Within DFT-r2SCAN, Cu2HgIn3 (Pmma) is found to have a magnetization M of 0.00 μB/atom. NdOBr (P4/nmm) was studied in r²SCAN+rVV10 (remark: 4f moments left out), where its magnetization M equals 0.00 μB/atom.